First-principles data

We ran BEEF-vdW on a neutral tin-on-scandium antisite (Sn_Sc) in trigonal Sc₃CoAl₃Sn₂ [P31m] (supercell of 27 atoms) and found that its density of states within about 0.4 eV of the Fermi energy is 0.465 states/eV per atom.
When monoclinic TaPt₂Se₄STe [Cm] is calculated with r2SCAN+D3(BJ), the mass density is 8.725 g/cc, the mean nearest-neighbor separation is 2.499 Å, the lattice parameter along the a axis is 13.57 Å, the lattice parameter b is 3.614 Å, the c-axis lattice parameter is 8.415 Å and the lattice angle β of the conventional cell is 105.0 °.
We ran DFT-LDA on Sc3SiTe2 [C2/m] and found that its computed band gap Eg is 0.0 eV.
We ran PBEsol+D3(BJ) on RbSrCl3 [P4/mbm] and found that its single-crystal elastic constant C44 is 7.62 GPa, its Poisson's ratio from the Hill-averaged bulk and shear moduli is 0.350, its polycrystalline longitudinal sound velocity is 3.679 km/s, its isotropic aggregate VS is 1.769 km/s and its Debye characteristic temperature from elastic data is 187.4 K.
When IrPt [P4/nmm] is calculated with r2SCAN+SOC (remark: doubtful: the average over energy may be far from the value at the Fermi level itself, and can even change the other way), the density of states within about 0.4 eV of the Fermi energy is 1.085 states/eV per atom.
We ran WC on orthorhombic Sr₃CaS₄ [Cmmm] and found that its volume is 26 Å^3/atom.
We ran DFT (PBEsol) on Sb substituting for S (site 2 of 3) in CaPS3 [P21/c] (1 in 24) (remark: doubtful: differences from other cells or methods may come from unequal k-meshes, smearings or other settings) and found that its largest local spin magnetic moment μ_spin is 0.233 μ_B.
When the tetragonal NiCu₄Al₅ (101) surface [P4/mmm] (thickness t = 11.6 Å) is calculated with TASK, the WF is 4.2 eV.
We ran r2SCAN+rVV10 on a rhenium atom occupying a copper lattice site (Re_Cu) in CuMoO₄-III (substitution level 1/4) (remark: not the ground state; doubtful: the run may have ended in a false, metastable or unconverged electronic or spin state) and found that its total magnetic moment per cell is 3.997 μ_B and its largest local spin magnetic moment μ_spin is 1.447 μ_B.
We ran r2SCAN meta-GGA on the neutral cesium vacancy (V_Cs) (site 2 of 2) in triclinic Cs₂GeSe₄ [P1̄] (vs. pure elements, 28 atoms/cell) and found that its defect formation enthalpy ΔHf is 3.9 eV.
We ran r2SCAN+rVV10 on the tetragonal WMo₂Cr (110) surface [P4/mmm] (thickness t = 8.7 Å) and found that its WF is 4.8 eV.
When Pd4Au3In2 [C2/m] is calculated with r2SCAN meta-GGA, the Debye characteristic temperature from elastic data is 209.6 K.